Mg17IrAl11 (Cm) was studied in r2SCAN meta-GGA, where its iridium 5d density of states at the Fermi energy per eV per iridium atom equals 0.40 and its aluminum 3p density of states at the Fermi energy per eV per aluminum atom equals 0.30.

Within r2SCAN meta-GGA, RhPt3Al4 (R3) is found to have a rhodium 4d density of states at the Fermi energy per eV per rhodium atom of 0.64, a platinum 5d density of states at the Fermi energy per eV per platinum atom of 0.30 and an aluminum 3p density of states at the Fermi energy per eV per aluminum atom of 0.37.

B2HoRh3 (#191) was studied in r2SCAN meta-GGA, where its holmium 5d density of states at the Fermi energy per eV per holmium atom equals 0.29, its rhodium 4d density of states at the Fermi energy per eV per rhodium atom equals 0.38 and its boron 2p density of states at the Fermi energy per eV per boron atom equals 0.21.

Within r2SCAN+rVV10, At3Ba (#11) is found to have a barium 5d density of states at the Fermi energy per eV per barium atom of 0.008 and an astatine 6p density of states at the Fermi energy per eV per astatine atom of 0.14.

Within r2SCAN meta-GGA, AsMn2NY (#63) is found to have an yttrium 4d density of states at the Fermi energy per eV per yttrium atom of 0.34, a manganese 3d density of states at the Fermi energy per eV per manganese atom of 0.63, an arsenic 4s density of states at the Fermi energy per eV per arsenic atom of 0.012, an arsenic 4p density of states at the Fermi energy per eV per arsenic atom of 0.14 and a nitrogen 2p density of states at the Fermi energy per eV per nitrogen atom of 0.070.

Ni23B6 (Fm-3m) was studied in r2SCAN meta-GGA, where its nickel 3d density of states at the Fermi energy per eV per nickel atom equals 0.82 and its boron 2p density of states at the Fermi energy per eV per boron atom equals 0.15.

Within r2SCAN meta-GGA, Pt6ZnGa (P4/mmm) is found to have a platinum 5d density of states at the Fermi energy per eV per platinum atom of 0.82, a zinc 3d density of states at the Fermi energy per eV per zinc atom of 0.014, a gallium 4s density of states at the Fermi energy per eV per gallium atom of 0.20 and a gallium 4p density of states at the Fermi energy per eV per gallium atom of 0.12.

Within r2SCAN meta-GGA, Ba7Cl2O15Ru4 (#166) is found to have a barium 5d density of states at the Fermi energy per eV per barium atom of 0.007, a ruthenium 4d density of states at the Fermi energy per eV per ruthenium atom of 0.37, an oxygen 2p density of states at the Fermi energy per eV per oxygen atom of 0.043 and a chlorine 3p density of states at the Fermi energy per eV per chlorine atom of 0.00.

Within r2SCAN meta-GGA, Sc2PtAl (Pmm2) is found to have a scandium 3d density of states at the Fermi energy per eV per scandium atom of 0.39, a platinum 5d density of states at the Fermi energy per eV per platinum atom of 0.20 and an aluminum 3p density of states at the Fermi energy per eV per aluminum atom of 0.23.

Au2SiY (#62) was studied in r2SCAN meta-GGA, where its yttrium 4d density of states at the Fermi energy per eV per yttrium atom equals 0.47, its gold 5d density of states at the Fermi energy per eV per gold atom equals 0.085 and its silicon 3p density of states at the Fermi energy per eV per silicon atom equals 0.33.

Within r2SCAN+rVV10, AgCrRbTe3 (#11) is found to have a silver 4d density of states at the Fermi energy per eV per silver atom of 0.098, a chromium 3d density of states at the Fermi energy per eV per chromium atom of 0.20, a tellurium 5s density of states at the Fermi energy per eV per tellurium atom of 0.007 and a tellurium 5p density of states at the Fermi energy per eV per tellurium atom of 0.42.

ordered Mg0.5Zn0.5In (#123) was studied in r2SCAN meta-GGA, where its zinc 3d density of states at the Fermi energy per eV per zinc atom equals 0.008, its indium 5s density of states at the Fermi energy per eV per indium atom equals 0.11 and its indium 5p density of states at the Fermi energy per eV per indium atom equals 0.36.

CrCu4S4 (#121) was studied in r2SCAN meta-GGA, where its copper 3d density of states at the Fermi energy per eV per copper atom equals 0.099, its chromium 3d density of states at the Fermi energy per eV per chromium atom equals 0.85 and its sulfur 3p density of states at the Fermi energy per eV per sulfur atom equals 0.18.

MgPt2Zn5 (Immm) was studied in r2SCAN meta-GGA, where its platinum 5d density of states at the Fermi energy per eV per platinum atom equals 0.18 and its zinc 3d density of states at the Fermi energy per eV per zinc atom equals 0.007.

Ba2Pt3Zn6 (#189) was studied in r2SCAN meta-GGA, where its barium 5d density of states at the Fermi energy per eV per barium atom equals 0.51, its platinum 5d density of states at the Fermi energy per eV per platinum atom equals 0.17 and its zinc 3d density of states at the Fermi energy per eV per zinc atom equals 0.006.

Within r2SCAN meta-GGA, Co2Mo3N (#213) is found to have a molybdenum 4d density of states at the Fermi energy per eV per molybdenum atom of 0.57, a cobalt 3d density of states at the Fermi energy per eV per cobalt atom of 1.21 and a nitrogen 2p density of states at the Fermi energy per eV per nitrogen atom of 0.084.